Task: estimate the r2SCAN result for Ga2 Nb5 V1 in #115.
Answer: formation energy -0.2 eV per atom

Task: estimate the r2SCAN result for a (11-21)-oriented surface of vanadium digermanide in #180.
Answer: surface energy 1.2 J/m²

When CuAlO2 (R-3m) is measured, the thermal conductivity is 3.5 W/(m K) (delafossite, 298 K).
Q: What does HSE06 give for 3R-copper(I) aluminate (temperature: 300)?
A: The lattice thermal conductivity in its best direction at 300 K by the Boltzmann equation in HSE06 is 77.35 W/(m K), the mean lattice thermal conductivity with one isotope of each element at 300 K by the Boltzmann equation in HSE06 is 62.20 W/(m K), the share of the heat-carrying phonons' scattering that is by four-phonon collisions at 300 K by the Boltzmann equation in HSE06 is 8.3 %, the free path beyond which half of the heat is carried at 300 K by the Boltzmann equation in HSE06 is 94.1 nm, the lattice thermal conductivity along a at 300 K by the Boltzmann equation in HSE06 is 53.02 W/(m K) and the lattice thermal conductivity along b at 300 K by the Boltzmann equation in HSE06 is 53.02 W/(m K).

Q: What does r²SCAN+rVV10 give for ordered Cs0.75Li0.25F in #167?
A: The magnetic moment is 0.0 μB per atom.

Q: What does HSE06 give for B2 H3 N1 O3 in #1?
A: The calculated least direct gap is 7.17 eV.

Task: estimate the r²SCAN+DMFT at 600 K with no U on the anions result for N3 Sc1 Ti2 in #164 (double counting: following, bands: r2scan, kelvin: 600, wavelength: 633).
Answer: paramagnet's gap in DMFT's optics 0.0 eV, reflectance at 633 nm by DMFT 65 %, absorption coefficient at 633 nm by DMFT 44.0 per μm, weight of the conductivity under 0.5 eV by DMFT, as a share of the bands' 98 %, solar absorptance of a metal's flat surface by DMFT 39 % and daylight transmittance of a 10 nm film by DMFT 74 %

Task: estimate the HSE06 result for TlSe-type In0.5Ga0.5Se.
Answer: calculated band gap 0.2 eV

Task: estimate the HSE06 result for O7 Pb1 Ti3 in #11 (wavelength: 193).
Answer: refractive index at 193 nm on HSE06's bands 2.50 and birefringence at 193 nm on HSE06's bands 0.098